Formula & Symmetry & System & Theory & Remark & Result \\
\hline
CaGa2O4 & Pna21 & Li on Ca's site, site 4a at 0.18 0.49 0.05, in the growth that favours it most & r²SCAN with HSE06 band edges & - & formation energy with Fermi level in mid gap 1.55 eV \\
LaRuSi$_{2}$ & P2$_{1}$/m, #11 & (10$\bar{1}$) face, outermost layer La, subsurface Ru & r2SCAN meta-GGA & - & tensile surface stress averaged over directions 1.8 N/m \\
Cu$_{2}$CdSiSe$_{2.5}$S$_{1.5}$ & Pmn2$_{1}$, #31 & randomly substituted solid solution & r2SCAN meta-GGA & - & volume 21.1 Å³ per atom \\
La$_{6}$P$_{5}$F & C2/m, #12 & (10$\bar{1}$) face, outermost layer La$_{6}$P$_{5}$F, subsurface La$_{6}$P$_{5}$F & r²SCAN+rVV10 & - & surface energy 0.82 J/m² \\
Y$_{3}$CuGeSe$_{7}$ & P6$_{3}$, #173 & Al$_{\mathrm{Ge}}$, at the defect's most favorable μ limit & r²SCAN with HSE06 band edges & - & formation energy with Fermi level at valence band top (charge 0) 1.24 eV; formation energy with Fermi level at valence band top (charge -1) 1.28 eV \\
rock-salt lead polonide & - & (111) face, outermost layer half a layer of Po, subsurface Pb & r²SCAN+rVV10 & - & outer atoms move out from slab middle (Po) 0.07 Å \\
TlTi$_{5}$Se$_{8}$ & C2/m, #12 & (010) face, outermost layer TlTi$_{5}$Se$_{8}$, subsurface TlTi$_{5}$Se$_{8}$ & r2SCAN meta-GGA & - & work function 4.59 eV \\
Ti$_{3}$VC$_{3}$ & Cmcm, #63 & (110) face, outermost layer half a layer of TiC, subsurface TiC and, on the other side, outermost layer half a layer of TiC, subsurface V & r2SCAN meta-GGA & - & mean surface energy 2.87 J/m²; mean tensile surface stress averaged over directions 1.0 N/m \\
alpha-cadmium diphosphide & - & N$_{\mathrm{P}}$, 4a site (0.01, 0.73, 0.15), most favorable growth conditions for the defect & r²SCAN with HSE06 band edges & - & formation energy with Fermi level in mid gap 1.82 eV \\
Gd$_{1.25}$La$_{0.75}$O$_{3}$ & Ia$\bar{3}$, #206 & randomly substituted solid solution & r2SCAN meta-GGA & - & volume 16.7 Å³ per atom \\
Al3.467Sb0.533C3 & R-3m & random alloy & HSE06 hybrid DFT & The cell didn't keep the structure that is given, since its atoms moved up to 1.2 Å from their sites, so its values are those of a distorted form & computed band gap with spin-orbit coupling 1.05 eV \\
HfAs8O18 & C2/c & C on O's site, site 8f at 0.05 0.46 0.15 & r²SCAN with HSE06 band edges & - & transition level above valence band (+4/+2) 0.98 eV; transition level below conduction band (+4/+2) 4.16 eV; transition level above valence band (+2/+1) 1.67 eV; transition level below conduction band (+2/+1) 3.47 eV \\